Computed values

PBE gives the (11-20) MoRu surface [P-6m2, #187] (d_slab = 4.2 Å) a density of states within about 0.2 eV of the Fermi level of 1.356 states/eV per atom.

PBE gives a (111) slab of nickel (≈10 Å thick, Ni → Fe substitution at the outermost Ni sites) a density of states within about 0.2 eV of the Fermi level of 1.399 states/eV per atom, a spin polarisation near the Fermi level of -67.82 % and a largest spin moment on one atom of 2.559 μB.

PBE predicts that CrTe [Fm-3m] has a density of states within about 0.2 eV of the Fermi level of 0.435 states/eV per atom, a mean Fermi velocity of 6.972 10⁵ m/s, a spin polarisation near the Fermi level of 92.22 % and a largest spin moment on one atom of 3.756 μB. In experiments on CrTe (NiAs type, P63/mmc), the ordered moment is 2.45 μB (for Cr).

PBE gives the (110) surface of Ta2V [I4/mmm] (9.0 Å film) a density of states within about 0.2 eV of the Fermi level of 1.422 states/eV per atom.

PBE+D3(BJ) gives an ultrathin sheet of PtSeTe [P3m1, #156] (2 monolayers) a density of states within about 0.2 eV of the Fermi level of 0.343 states/eV per atom.

PBEsol predicts that the (10-10) surface of Pb2CGe [P63mc] (3.6 Å film) has a density of states within about 0.2 eV of the Fermi level of 0.172 states/eV per atom.

PBEsol predicts that the (100) WMoN2 surface [Pmm2, #25] (d_slab = 7.1 Å) has a density of states within about 0.2 eV of the Fermi level of 0.633 states/eV per atom.

PBE predicts that the (010) ScNiSi surface [Pnma, #62] (d_slab = 8.0 Å) (remark: doubtful) has a density of states within about 0.2 eV of the Fermi level of 0.347 states/eV per atom.

LDA gives rock-salt ZrN [Fm-3m] a density of states within about 0.2 eV of the Fermi level of 0.334 states/eV per atom and a mean Fermi velocity of 10.19 10⁵ m/s.

PBE predicts that the (10-10) iron monoantimonide surface [P6_3/mmc, #194] (d_slab = 13.7 Å) has a density of states within about 0.2 eV of the Fermi level of 1.123 states/eV per atom, a spin polarisation near the Fermi level of -57.69 % and a largest spin moment on one atom of 1.883 μB.

PBE predicts that HfPtSi2 [Pmc2_1, #26] has a density of states within about 0.2 eV of the Fermi level of 0.490 states/eV per atom.

optB88-vdW gives the (110) RuRhCo2 surface [P4/mmm, #123] (d_slab = 7.4 Å) a density of states within about 0.2 eV of the Fermi level of 1.718 states/eV per atom, a spin polarisation near the Fermi level of -24.19 % and a largest spin moment on one atom of 1.505 μB.